{"formula": "wet-etch reaction in which liquid water breaks the Si-Si bond of silicon modeled as a SiH₂(OH)-SiH₂OH cluster", "case": "microsolvated by 3 additional waters, in pure water, associative channel", "xc": "DLPNO-CCSD(T)/CBS//B3LYP-D4 plus ωB97M-V/SMD solvation", "remark": "this method missed its lab check", "activation free energy at 25 °C (largest rise from the reactants or any earlier minimum) [kJ mol⁻¹]": 124.7, "log10(k_Eyring/s⁻¹) per bond at 25 °C in pure water": -9.1}
{"formula": "GeH(GeH₃)₂–OH + H₃PO₄ reaction in water (Ge–O cleavage, cluster model of Ge)", "case": "with 3 extra explicit water molecules and 1 M etchant, via an associative route", "xc": "ωB97M-V/SMD//B3LYP-D4", "remark": "this method missed its lab check; rough, as its top isn't a saddle", "activation free energy at 25 °C (largest rise from the reactants or any earlier minimum) [kJ mol⁻¹]": 46.8, "decadic logarithm of the Eyring–Polanyi rate per bond in s⁻¹ at 25 °C with etchant at 1 mol dm⁻³": 4.6, "Eyring log(k_2/M⁻¹ s⁻¹) per bond at 25 °C and infinite dilution": 4.6}
{"formula": "Si-O bond-breaking step in wet etching of low-k SiCOH (modeled by the Si(CH₃)₂(OH)-OSiH₃ cluster) by H₃PO₄ in water", "case": "3 additional explicit water molecules, 1 M etchant, associative pathway, not the lowest path found", "xc": "LC-ωPBE-D3(BJ)/SMD//B3LYP-D4", "remark": "this method missed its lab check", "activation free energy at 25 °C (largest rise from the reactants or any earlier minimum) [kJ mol⁻¹]": 108.0}
{"formula": "the aqueous cleavage of the Si-C bond of SiF3-CH(SiH3)2 (a cluster model of SiC or SiCO) by HF", "case": "3 further explicit waters, etchant at 1 mol/L, an alternative to the lowest path found, associative path", "xc": "ωB97M-V/SMD//B3LYP-D4", "remark": "this method missed its lab check", "activation free energy at 25 °C (largest rise from the reactants or any earlier minimum) [kJ mol⁻¹]": 149.3}
{"formula": "Si-Si bond oxidation by H₂O₂ in water (silicon cluster model Si(SiH₃)(OH)₂-SiH₃)", "case": "stepwise oxidation mechanism, 3 additional explicit waters, etchant concentration 1 mol/L", "xc": "DLPNO-CCSD(T)/CBS//B3LYP-D4 plus ωB97M-V/SMD solvation", "remark": "this method missed its lab check", "activation free energy at 25 °C (largest rise from the reactants or any earlier minimum) [kJ mol⁻¹]": 93.3, "decadic logarithm of the Eyring–Polanyi rate per bond in s⁻¹ at 25 °C with etchant at 1 mol dm⁻³": -3.6}
{"formula": "H₂O₂-mediated cleavage of the Sn–N bond in aqueous solution (O–O bond preserved, oxidised tin nitride surface modelled as a Sn(OH)₃-NHSn(OH)₃ cluster)", "case": "3 additional explicit H₂O, etchant at 1 mol L⁻¹, path starting with binding of the new group at the metal center", "xc": "LC-ωPBE-D3(BJ)/SMD//B3LYP-D4", "remark": "this method missed its lab check; a lower path may exist; the metal has fewer neighbors than in many solids, so may react far more easily than its film; the metal may hold too few waters; ωB97M-V's barriers on metals are below measured ones; forms with a further bridge, which can be much lower, were left out", "activation free energy at 25 °C (largest rise from the reactants or any earlier minimum) [kJ mol⁻¹]": 108.2, "decadic logarithm of the Eyring–Polanyi rate per bond in s⁻¹ at 25 °C with etchant at 1 mol dm⁻³": -6.2}
{"formula": "Ge-O bond breaking by OH⁻(aq) in GeO₂ modeled as a Ge(OH)F₂-OGe(OH)₃ cluster", "case": "with 3 extra explicit water molecules and 1 M etchant, via an associative route", "xc": "ωB97M-V/C-PCM//B3LYP-D4", "remark": "this method missed its lab check", "activation free energy at 25 °C (largest rise from the reactants or any earlier minimum) [kJ mol⁻¹]": 59.5, "decadic logarithm of the Eyring–Polanyi rate per bond in s⁻¹ at 25 °C with etchant at 1 mol dm⁻³": 2.4}
{"formula": "splitting of SiF₃-OSiH₃ (model cluster for SiO₂) at its Si–O bond by aqueous HF with two etchant molecules taking part", "case": "3 extra explicit H2O, [preassociated etchant] = 1 M, associative mechanism", "xc": "ωB97M-V/C-PCM//B3LYP-D4", "remark": "this method missed its lab check", "activation free energy at 25 °C (largest rise from the reactants or any earlier minimum) [kJ mol⁻¹]": 51.3, "log10 of the Eyring rate constant per bond (s⁻¹) at 25 °C and 1 M preassociated etchant": 3.8}